Simulation summary

Re3Pt in Pm-3m by rMS-RPBEl => average volume per atom 14.5 Å^3/atom